Crystal; Symmetry; Theory; Result
IrBr2Cl; C2/m; r2SCAN+rVV10; "hole mass 14° off the bc-plane normal 1.9 mₑ; hole eff. mass (b direction) 2.7 mₑ; effective mass of holes at 14° to the c-axis 5.7 mₑ"
Eu8(CN)(CN2)3I9; #156; r2SCAN+rVV10; "number of electrons in occupied 5d states per Eu atom 1.0; DOS-weighted average of E − E_VBM over occupied Eu 5d states -4.99 eV; number of electrons in occupied 4f states per Eu atom 7.0; DOS-weighted average of E − E_VBM over occupied Eu 4f states -0.30 eV; number of electrons in occupied 2p states per C atom 2.0; DOS-weighted average of E − E_VBM over occupied C 2p states -7.33 eV"
Hf2Co3Al; #194; DFT-r2SCAN; "magnitude of e²qQ/h at the Co site 28.2 MHz; position of the highest-frequency peak in the cobalt NQR spectrum 5.92 MHz; electric field gradient V_zz at Al -1.55 ×10²¹ V/m²; η_Q(Al) 0.03; magnitude of e²qQ/h at the Al site 5.49 MHz; position of the highest-frequency peak in the aluminum NQR spectrum 1.65 MHz"
Rb2TlTeSe; #11; r2SCAN+rVV10; "electric field gradient V_zz at Tl -29.2 ×10²¹ V/m²; η_Q(Tl) 0.90; electric field gradient V_zz at Te 43.8 ×10²¹ V/m²; η_Q(Te) 0.49; electric field gradient V_zz at Se 25.6 ×10²¹ V/m²; η_Q(Se) 0.00"
MgAu5Te; #123; DFT-r2SCAN; B_0 102 GPa
Ti4Fe3Co2; #164; r2SCAN+SOC; spin contribution to the magnetization 0.52 T
Ti3SnCN; #164; DFT-r2SCAN; "number of electrons in occupied 3d states per Ti atom 2.8; occupied Ti 3d band centre relative to E_F -3.01 eV; number of electrons in occupied 5s states per Sn atom 1.4; occupied Sn 5s band centre relative to E_F -8.04 eV; number of electrons in occupied 5p states per Sn atom 2.9; occupied Sn 5p band centre relative to E_F -3.94 eV"
Y2PdCu4Ga3; #115; DFT-r2SCAN; "minimum Cu–Ga interatomic distance 2.37 Å; minimum Pd–Cu interatomic distance 2.51 Å; minimum Y–Cu interatomic distance 3.07 Å"